Q: What does r2SCAN give for calcium metavanadate in C2/m (uniaxial strain ∥ [001]: -0.5%)?
A: The theoretical energy band gap is 3.20 eV.

Q: What does HSE06 give for vanadium monoselenide in P63/mmc (uniaxial strain ∥ [0001]: +1%) (remark: not the ground state)?
A: The theoretical energy band gap is 1.40 eV.

Task: estimate the PBEsol result for RhCo3Pt2 in P2/m.
Answer: theoretical energy band gap 0.00 eV

Q: What does vdW-DF-cx give for Zr3N2 in R-3m?
A: The theoretical energy band gap is 0.00 eV.

Task: estimate the HISS result for Rh4NiAu in P4/mmm.
Answer: theoretical energy band gap 0.00 eV

Task: estimate the r2SCAN result for TaTi2CN2 in Cm.
Answer: theoretical energy band gap 0.00 eV

Task: estimate the HSE06 result for Hf2ZrTiO8 in Cmm2 (-2.4% biaxial strain in the (001) plane).
Answer: theoretical energy band gap 4.42 eV

Q: What does rVV10 give for ZrSnSe3Te in P3m1?
A: The theoretical energy band gap is 0.00 eV.

Q: What does r2SCAN+rVV10 give for TlNbOBr4 in C2 (shear strain of +1.8% between the [010] and [100] directions)?
A: The theoretical energy band gap is 1.30 eV.

Task: estimate the r2SCAN result for Sr6Ag3AlSn2 in C2.
Answer: theoretical energy band gap 0.00 eV

Q: What does WC give for AlGaS3 in Cc?
A: The theoretical energy band gap is 2.12 eV.

Task: estimate the HSE06 result for LuHfZr2N in P4/mmm.
Answer: theoretical energy band gap 0.00 eV

Task: estimate the r2SCANh result for NaAgF2 in P63/mmc.
Answer: theoretical energy band gap 2.99 eV

Q: What does PBEsol give for Rb2SBr4I2 in C2/m?
A: The theoretical energy band gap is 0.68 eV.

Task: estimate the r2SCAN result for NdCu2Ge2 in I4/mmm.
Answer: theoretical energy band gap 0.00 eV

Task: estimate the TPSS result for Pb5C4Ge in I-4m2 (under biaxial strain of -0.5% in the (001) plane).
Answer: theoretical energy band gap 0.00 eV

Task: estimate the rVV10 result for BaSn2I6 in R-3m.
Answer: theoretical energy band gap 1.62 eV

Q: What does evGW0@r2SCAN give for ZnCd2Te3 in Cmc21?
A: The theoretical energy band gap is 2.02 eV.

Q: What does evGW0@PBEsol give for In2Ga4PAs5 in Pmm2?
A: The theoretical energy band gap is 0.95 eV.

Q: What does LDA (VWN) give for HfCo2Ga in Fm-3m?
A: The theoretical energy band gap is 0.00 eV.

Q: What does DD-r2SCANH give for ScSb2Se2S2Br in C2/m (uniaxial strain ∥ [010]: +1%)?
A: The theoretical energy band gap is 1.95 eV.

Task: estimate the HSE06 result for CaNi2Si in Pmmn (using the BaNi2Si cell parameters).
Answer: theoretical energy band gap 0.00 eV

Task: estimate the HSE06 result for Ca2CuO4 in I4/mmm.
Answer: theoretical energy band gap 0.00 eV

Task: estimate the HSE06 result for Hf3Pt2SSe9 in P3m1.
Answer: theoretical energy band gap 0.75 eV